GeRu2Si (P21, no. 4)
functional: DFT-PBE
volume per atom: 14.0 Å³/atom

GaInN2 (P3m1, no. 156)
functional: DFT-r2SCAN
volume per atom: 13.4 Å³/atom

Al3GaSb4 (P-43m)
functional: DFT-PBEsol
volume per atom: 29.2 Å³/atom

β-Ge3N4 (P63/m)
functional: MACE-MPA-0 (machine-learned potential)
volume per atom: 12.7 Å³/atom